transition-state theory on HSE06-D3(BJ)//r²SCAN+rVV10 gives the reaction H* + H* → H2(g) (recombinative desorption) at the two atoms of the upper terrace's last dimer (Si-H and Ge-H) on otherwise clean Si(001)-(2×1) with rebonded SB step edges (4.73 nm² surface cell) (remark: r2SCAN+rVV10 missed its lab check on barriers; its electronic state is in doubt; the steps were kept buckled, though a level form with spins is lower in some methods) a log10 of the rate constant of crossing the barrier in s⁻¹ (400 °C) of -2.4, a log10 of the rate constant of crossing the barrier in s⁻¹ (600 °C) of 1.3, a log10 of the rate constant of crossing the barrier in s⁻¹ (800 °C) of 3.6 and a log10 of the rate constant of crossing the barrier in s⁻¹ (1000 °C) of 5.2. transition-state theory on RPBE//r²SCAN+rVV10 predicts that the etch step (*Si)(*SiH)2SiH + HF(g) + H2O(g) → (*Si)(*SiH)SiHF + *SiH2 + H2O(g) (HF breaking the Si-Si chain bond, with H2O as the proton's relay) on Si(110), with one H on each top Si atom (1.25 nm² cell) (remark: r2SCAN+rVV10 missed its lab check on barriers; a lower path may exist) has a log10 of the rate constant of crossing the barrier in s⁻¹ (from the adsorbed state, 25 °C) of -24.9. transition-state theory on r²SCAN+rVV10 gives the reaction O-Hf(C5H5)(NMe2)2* + NH3 → O-Hf(C5H5)(NH2)(NMe2)* + HNMe2 (co-reactant's ligand exchange; following O-H* + HfCp(NMe2)3 → O-Hf(C5H5)(NMe2)2* + HNMe2; the grafted Hf is bonded to one O of the surface) on α-cristobalite SiO2(101) with 4.9 single silanols per nm² (1.63 nm² cell) (remark: this method missed its lab check on barriers; a higher saddle may lie on the way; a lower path may exist) a log10 of the rate constant of crossing the barrier in s⁻¹ (from the adsorbed state, 300 °C) of 3.2 and a log10 of the rate constant of crossing the barrier in s⁻¹ (from the adsorbed state, 400 °C) of 4.5.